Simulation summary

We ran DFT-HSE06 on Si4AsN3O2 (P1) (P1 order with 46% unlike pairs) and found that its energy relative to the P1 order with 54% unlike pairs is 0.000 meV/atom.